Simulation summary

Within r2SCAN, BiBa2SbO6 (space group R-3) (remark: doubtful: two programs disagree under PBEsol) is found to have a shortest distance from Ba to its first shell of neighbours of 2.768 Å and a longest distance from Ba to its first shell of neighbours of 2.768 Å. Within HSE06, Ruddlesden-Popper ZrBa2O4 (space group I4/mmm) (+6.75% shear strain between [110] and [001]) (remark: doubtful: two programs disagree under PBEsol) is found to have a shortest distance from Ba to its first shell of neighbours of 2.629 Å.